First-principles data

| Crystal | Symmetry | System | Method | Remark | Formation energy [eV] |
|---|---|---|---|---|---|
| Ta2NbIr | P42/mmc | neutral Nb-on-Ir antisite, 32-atom cell, from the pure elements | SevenNet-l3i5 (machine-learned potential) | - | 1.39 |
| RhCuLi2O4 | No. 10 | neutral vacant lithium site (VLi) (6-fold site), 32-atom cell, from the pure elements | r²SCAN | doubtful | 3.57 |